Simulation summary

Compound & Symmetry & Case & Method & Remark & Result & lab value \\
\hline
Pt-Ni-Ag compound Pt$_{2}$NiAg & R$\bar{3}$m, #166 & (11$\bar{2}$0) slab, 4.1 Å film & r²SCAN & - & net magnetization 0.52 μB/atom & - \\
Fe-Rh-Cu compound Fe$_{2}$Rh$_{3}$Cu & P$\bar{3}$m1, #164 & - & PBEsol & - & net magnetization 1.39 μB/atom & - \\
Mg2SiO4 & Fddd & (001) surface, 10.8 Å film & HSE06 & - & ionisation energy 7.93 eV & - \\
Heusler Co2MnGa & Fm-3m & - & PBEsol+DMFT & - & long-time d-shell moment in the paramagnet (maximum over sites) 3.242 Bohr magnetons; maximum instantaneous local moment of a d shell 3.464 Bohr magnetons & - \\
SrPd2Bi2 & P-1 & neutral Pd vacancy (9-fold site), 30-atom cell, from the pure elements & PET-OMAD-S (machine-learned potential) & - & E$_{form}$ 0.80 eV & - \\
In7FeP8 & Fmm2 & close pair & HSE12 & doubtful: it includes the strain energy of another functional's geometry & binding energy E$_{b}$ of the defect pair (negative for attraction) 4.352 eV & - \\
Ti-Al compound TiAl$_{5}$ & C2/m, #12 & (010) slab, 12.8 Å film & vdW-DF-cx & - & WF 4.06 eV & - \\
Ta-Ir-Cu compound TaIrCu$_{4}$ & F$\bar{4}$3m, #216 & substitutional Ag impurity at the Cu site, 1 in 16 & PBEsol & - & D(E) averaged from about 0.4 eV below to about 0.4 eV above E$_{F}$ 0.366 states/eV per atom & - \\
Ru-Rh-Co compound Ru$_{3}$Rh$_{3}$Co$_{2}$ & R$\bar{3}$m, #166 & - & PBEsol & without LO-TO splitting & highest optical phonon frequency at Γ 265 cm⁻¹ & - \\
Ti-Cu-Al compound TiCu$_{2}$Al & P4mm, #99 & neutral Ti vacancy defect (site 3 of 3), 48-atom cell & vdW-DF2 & - & D(E) averaged from about 0.4 eV below to about 0.4 eV above E$_{F}$ 0.570 states/eV per atom & - \\
CsCl-type USb & - & - & PBEsol & - & calculated bandgap 0.00 eV & USb (NaCl type, Fm-3m): band gap = 0 eV (metallic, no gap) \\
Ta$_{2}$CN & Cmc2$_{1}$, #36 & (110) slab, 12.4 Å film & r²SCAN & - & D(E) averaged from about 0.2 eV below to about 0.2 eV above E$_{F}$ 0.433 states/eV per atom & - \\
lanthanum aluminum indium selenide (La$_{4}$Al$_{3}$InSe$_{8}$) & Cm, #8 & - & PET-OMat-S (machine-learned potential) & - & shear sound speed (polycrystalline) 2.367 km/s; θ$_{D}$ from elastic constants 265.9 K & - \\
Sc-Ti-Ni-Al compound ScTiNi$_{4}$Al$_{2}$ & Amm2, #38 & - & r²SCAN & - & lattice constant a 7.815 Å; lattice constant b 4.026 Å; unit-cell edge length c 6.977 Å; ρ$_{calc}$ 5.772 g/cm3; avg. NN distance r$_{NN}$ 2.462 Å; average distance from Al to its 6 nearest neighbors 2.415 Å & - \\
Au-Cu-Ag-In compound AuCuAgIn$_{4}$ & P1, #1 & - & r²SCAN & - & calculated bandgap 0.00 eV & - \\
titanium gallium nitride (Ti$_{6}$GaN) & R$\bar{3}$, #148 & (11$\bar{2}$0) slab, 3.8 Å film & HSE06 & - & calculated bandgap 0.00 eV & - \\